Q: What does r2SCAN meta-GGA give for AuCe4N4Br3 (space group Amm2, No. 38)?
A: The volume is 20.2 Å³/atom.

Task: estimate the r2SCAN meta-GGA result for Pt3HgNa4O8 (space group C2/m, No. 12).
Answer: volume 12.4 Å³/atom

Task: estimate the r2SCAN meta-GGA result for Ga3Pd2Li3 (space group R3m, No. 160).
Answer: volume 14.0 Å³/atom

Task: estimate the r2SCAN meta-GGA result for Ga2SiSe (space group I-42d, No. 122).
Answer: volume 23.1 Å³/atom